Mg2ZnPd (Fm-3m), (110) surface, 4.6 Å film by PBE → mean distance to the nearest neighbour 2.708 Å, distance between the film's outermost nuclei 2.723 Å, shortest distance between two atoms 2.684 Å
Ga3P2As (11-20) surface (P3m1, #156), film thickness 5.8 Å by LDA → mean distance to the nearest neighbour 2.335 Å, distance between the film's outermost nuclei 4.473 Å, shortest distance between two atoms 2.301 Å